Simulation summary

Formula; Symmetry; Case; Method; Remark; Result
PbSrTi2O6; P4mm, no. 99; +3% axial strain in the [110] direction; rVV10; -; "strain energy 7.916 meV per atom; σ_uniaxial (tensile > 0) 6.847 GPa"
SnGeSi4N8; Pm; +1.6% biaxial strain in the (001) plane; PET-OMAD-S (machine-learned potential); -; "strain energy 5.628 meV per atom; avg. in-plane stress (+ = tension) 4.794 GPa"
Sr2PtO2S2; Imm2, no. 44; +1% axial strain in the [001] direction; PBE; -; "strain energy 0.798 meV per atom; σ_uniaxial (tensile > 0) 1.455 GPa"
GeSi5N8; Pm, no. 6; (001) biaxial strain, ε = +0.75%; PET-OMAD-S (machine-learned potential); -; "strain energy 1.568 meV per atom; avg. in-plane stress (+ = tension) 3.075 GPa"
orthorhombic perovskite NaTaO3; Pnma, no. 62; +2% axial strain in the [001] direction; PBE; -; "strain energy 2.899 meV per atom; σ_uniaxial (tensile > 0) 4.138 GPa"
Cd5S2SeTe2; R3m, no. 160; (0001) biaxial strain, ε = -1%; MACE-MPA-0 (machine-learned potential); -; "strain energy 1.382 meV per atom; avg. in-plane stress (+ = tension) -0.725 GPa"
Ca5CdO6; Cm, no. 8; -0.75% axial strain in the [100] direction; PBEsol; -; "strain energy 0.321 meV per atom; σ_uniaxial (tensile > 0) -0.878 GPa"
C; R-3m; -0.5% uniaxial strain along [11-20]; LDA; -; "strain energy 0.695 meV per atom; σ_uniaxial (tensile > 0) -5.207 GPa"
HfSiC2; P63mc; +1.5% biaxial strain in the (0001) plane, other dimensions held; PBE; -; "strain energy 6.661 meV per atom; avg. in-plane stress (+ = tension) 5.238 GPa"
Ti4PtPd3Si8; Pm, no. 6; applied [010]–[001] shear of +3.6%; PET-MAD-S 1.6 (machine-learned potential); -; "strain energy 3.094 meV per atom; σ_shear 1.835 GPa"
CrVS4; P-6m2; +0.75% biaxial strain in the (0001) plane; LDA; doubtful; "strain energy 1.451 meV per atom; avg. in-plane stress (+ = tension) 1.984 GPa"
YbMn2SbBi; P3m1, no. 156; +1.6% strain along [0001], no Poisson relaxation; MACE-MPA-0 (machine-learned potential); -; "strain energy 1.203 meV per atom; σ_uniaxial (tensile > 0) 0.911 GPa"
orthorhombic InS; -; applied [100]–[001] shear of +3%; LDA; -; "strain energy 0.814 meV per atom; σ_shear 0.401 GPa"
ferroelectric LiTaO3; R3c, no. 161; +0.8% axial strain in the [0001] direction; PET-OMat-S (machine-learned potential); -; "strain energy 0.502 meV per atom; σ_uniaxial (tensile > 0) 1.793 GPa"
MgCdZn2O4; Pm, no. 6; +2.4% axial strain in the [010] direction; PBE; -; "strain energy 2.232 meV per atom; σ_uniaxial (tensile > 0) 2.370 GPa"
tetragonal CsO2; -; (001) biaxial strain, ε = -2.4%; PET-OMAD-S (machine-learned potential); -; "strain energy 5.132 meV per atom; avg. in-plane stress (+ = tension) -1.684 GPa"
RuCoAl2; P4/mmm, no. 123; (001) biaxial strain, ε = -2.4%; SevenNet-l3i5 (machine-learned potential); -; "strain energy 15.02 meV per atom; avg. in-plane stress (+ = tension) -7.978 GPa"
LiH; Fm-3m, no. 225; (001) biaxial strain, ε = -1%; AM05; -; "strain energy 0.512 meV per atom; avg. in-plane stress (+ = tension) -1.024 GPa"
FeCo4; C2/m, no. 12; +2% axial strain in the [100] direction; PET-OMat-S (machine-learned potential); -; "strain energy 3.726 meV per atom; σ_uniaxial (tensile > 0) 5.204 GPa"
Ti4S4Te3Se; -; 2D sheet, ε_biax = +2.4% in plane; LDA; -; "strain energy 6.295 meV per atom; average in-plane stress σ_2D (+ tensile, − compressive) 1.273 N/m"
2H-Ge; -; (0001) biaxial strain, ε = +1.5%; PBEsol; -; "strain energy 4.923 meV per atom; avg. in-plane stress (+ = tension) 2.273 GPa"
AlTaO4; Pbcn; -0.8% biaxial strain in the (010) plane; PBEsol; -; "strain energy 1.824 meV per atom; avg. in-plane stress (+ = tension) -3.614 GPa"
rutile TiO2; P42/mnm; -1% uniaxial strain along [001]; Buckingham (force field); -; "strain energy 1.166 meV per atom; σ_uniaxial (tensile > 0) -3.702 GPa"
MgZnO2; Pmc2_1, no. 26; +2% axial strain in the [100] direction; rigid-ion Morse (force field); -; "strain energy 1.235 meV per atom; σ_uniaxial (tensile > 0) 1.647 GPa"
LiMnPO4; Pnma; +3% uniaxial strain along [001]; PET-OMat-S (machine-learned potential); not the ground state; "strain energy 4.116 meV per atom; σ_uniaxial (tensile > 0) 3.900 GPa"
WMo2Al; Ama2, no. 40; -2.4% axial strain in the [001] direction; EAM (force field); -; "strain energy 7.965 meV per atom; σ_uniaxial (tensile > 0) -6.356 GPa"
CaCu2O2; I41/amd; +0.75% shear strain between [110] and [001]; PBE+D3; -; "strain energy 0.084 meV per atom; σ_shear 0.236 GPa"
Zn2SSe; R3m, no. 160; +0.8% axial strain in the [0001] direction; PBEsol; -; "strain energy 0.396 meV per atom; σ_uniaxial (tensile > 0) 0.860 GPa"
MnS; Cmc2_1, no. 36; +1.5% axial strain in the [100] direction; PET-OMat-S+D3(BJ) (machine-learned potential); doubtful; "strain energy 0.685 meV per atom; σ_uniaxial (tensile > 0) 0.627 GPa"
CsPbBr2I; P4/mmm; +0.8% biaxial strain in the (100) plane; PBE+D3; -; "strain energy 0.920 meV per atom; avg. in-plane stress (+ = tension) 0.396 GPa"
AlBNAs; R3m; -2.25% biaxial strain in the (10-10) plane; PET-OMat-S (machine-learned potential); -; "strain energy 13.89 meV per atom; avg. in-plane stress (+ = tension) -8.265 GPa"
Ta2O5; Cmmm; +2.25% biaxial strain in the (001) plane, other dimensions held; revPBE; -; "strain energy 22.53 meV per atom; avg. in-plane stress (+ = tension) 10.58 GPa"